DFT results

Task: estimate the r²SCAN on HSE06 geometries result for Ta incorporated on the Al sublattice (TaAl) in AlN (charge -1, spin 3/2, about Cs symmetry, nucleus: Al with 4 N at 1.85 to 1.91 Å, 3.34 Å from the atom with the most spin) (remark: sensitive to the k-mesh).
Answer: e²qQ/h of ²⁷Al -3.69 MHz and N↑ − N↓ in the atom's Voronoi cell 0.018 electrons